Simulation summary

Calculations on ordered In$_{0.6}$Al$_{0.4}$N (I$\bar{4}$m2) with DFT (r2SCAN) yield a volume of 13.3 Å³/atom.

Calculations on TiRhSi (P6$_3$/mmc) with hybrid DFT (HSE06) yield an energy of formation of -1.02 eV/atom.

Calculations on HfRh$_2$Zn (Fm$\bar{3}$m) with MACE-MPA-0 (machine-learned potential) yield a volume of 15.4 Å³/atom.

Calculations on YLuO$_4$ (C2/m) with MACE-MPA-0 (machine-learned potential) yield a volume of 12.7 Å³/atom.

Calculations on LaZnAl (Imm2) ((001) biaxial strain, ε$_∥$ = +2%, ε$_⊥$ = 0) with DFT (PBEsol) (remark: without LO-TO splitting) yield a top optical phonon of 256 cm-1.

Calculations on Ge₄SSeTe₂ (R3m) (-0.5% (0001) biaxial strain) with HSE12s yield a calculated smallest direct gap of 0.923 eV, an energy relative to the unstrained cell of 0.384 meV/atom and a mean in-plane stress, positive in tension of -0.496 GPa.

Calculations on Nb$_2$PdSi$_2$ (Immm) (+1.5% axial strain in the [100] direction) with r²SCAN-L yield a density of states within about 0.2 eV of the Fermi level of 0.332 states/eV per atom, an energy relative to the unstrained cell of 2.182 meV/atom and a uniaxial stress, positive in tension of 3.155 GPa.

With HSE06+D3(BJ), we obtain for P (Amm2) (+2% biaxial strain in the (001) plane) a calculated band gap of 1.64 eV. As measured, unstrained P (black phosphorus) has a band gap of 0.3 eV (multilayer).

Calculations on LiAgGa$_2$S$_4$ (I$\bar{4}$2m) with DFT (r2SCAN) yield a static permittivity of 8.2.

With MACE-MPA-0 (machine-learned potential), we obtain for Ni$_2$Al (I4/mmm) a volume of 11.6 Å³/atom.

Calculations on chalcopyrite MgSiAs2 (I-42d) (+1.8% shear strain between [001] and [100]) with DFT (r2SCAN) yield a mean distance to the nearest neighbour of 2.420 Å, a shortest distance from As to its first shell of neighbours of 2.353 Å and a longest distance from As to its first shell of neighbours of 2.623 Å.

With DFT (PBEsol), we obtain for Al$_4$B$_2$N$_4$AsP (Cm) (remark: doubtful) a mean electronic relative permittivity of 7.201 and a long-wavelength refractive index (mean over directions) of 2.683.